YMg2Pd9 (space group R-3m) by r2SCAN meta-GGA -> reflectivity at 450 nm 56 %, reflectivity at 550 nm 60 %, reflectivity at 633 nm 64 %, reflectivity at 650 nm 64 %